DFT results

| Formula | Case | Theory | Remark | Maximum recoil energy Er,max of H slab atoms [eV] |
|---|---|---|---|---|
| mixed H/F-terminated Si(111) obtained by exchanging 5.2 H per nm² for F on the fully H-capped top Si atoms | one impact of a neutral 25 eV Ar atom, incidence normal to the surface, impact site 0.1 Å from the uppermost Si atom, passing 0.10 Å from H sitting 1.5 Å above the top and 0.10 Å from Si sitting at the top, target at 0 K | r²SCAN molecular dynamics | one trajectory, not a mean | 7.16 |